Calculated properties

formula	space group	system	method	remark	result
rhombohedral Al$_3$InAsSb$_3$	R3m	-	PET-OMAD-S (machine-learned potential)	-	lowest q = 0 optical phonon frequency ν$_{opt}$ (minus sign if imaginary) 30.40 cm-1
monoclinic Mn$_4$BeSe$_2$Te$_3$	Cm	-	DFT (r2SCAN)	not the ground state	lowest q = 0 optical phonon frequency ν$_{opt}$ (minus sign if imaginary) 36.63 cm-1
2H-AlCuO$_2$	-	+1.6% biaxial strain in (10$\bar{1}$0), no Poisson relaxation	DFT-PBEsol	-	lowest q = 0 optical phonon frequency ν$_{opt}$ (minus sign if imaginary) 82.28 cm-1
triclinic HgZnC$_4$N$_4$Se$_3$S	P1	-	DFT-PBEsol	-	lowest q = 0 optical phonon frequency ν$_{opt}$ (minus sign if imaginary) 36.56 cm-1
orthorhombic Sc$_3$Se$_2$S	Immm	+2% axial strain along [001] at fixed cross-section	DFT (r2SCAN)	-	lowest q = 0 optical phonon frequency ν$_{opt}$ (minus sign if imaginary) 98.67 cm-1
orthorhombic Al$_6$P$_5$As	C222	+0.8% [010] uniaxial strain	DFT (r2SCAN)	-	lowest q = 0 optical phonon frequency ν$_{opt}$ (minus sign if imaginary) 121.9 cm-1; mean phonon thermal conductivity κ$_{ph}$ at a temperature of 300 K 50.75 W/(m·K); directionally averaged lattice thermal conductivity at 300 K without isotope scattering 50.75 W/(m·K)
tetragonal NiPd$_2$Ta	P4/mmm	-2.4% isotropic strain within the (001) plane	HSE03	-	lowest q = 0 optical phonon frequency ν$_{opt}$ (minus sign if imaginary) 106.2 cm-1
orthorhombic CuPt$_2$Mo	Pmmm	-	DFT-PBEsol	-	lowest q = 0 optical phonon frequency ν$_{opt}$ (minus sign if imaginary) 97.02 cm-1
tetragonal InMoHf$_2$	P4/mmm	4 GPa	hybrid DFT (HSE06)	-	lowest q = 0 optical phonon frequency ν$_{opt}$ (minus sign if imaginary) 91.14 cm-1
rhombohedral GePb$_3$C$_3$Sn	R3m	-	hybrid DFT (HSE06)	-	lowest q = 0 optical phonon frequency ν$_{opt}$ (minus sign if imaginary) 28.99 cm-1
Cd5SSe4	R3m	-	hybrid DFT (HSE06)	-	lowest q = 0 optical phonon frequency ν$_{opt}$ (minus sign if imaginary) 26.05 cm-1
LaPdSi	P-6m2	-2.4% uniaxial strain along [1-100]	DFT-PBEsol	-	lowest q = 0 optical phonon frequency ν$_{opt}$ (minus sign if imaginary) 87.63 cm-1